Simulation summary

trigonal SnGe5 (space group P3m1), (11-20) surface, 8.4 Å film, hydrogen-capped by PBE+D3 => calculated minimum direct band gap 0.856 eV
epsilon-FeSi-type nickel monosilicide by LDA => density of states within about 0.4 eV of the Fermi energy 0.366 states/eV per atom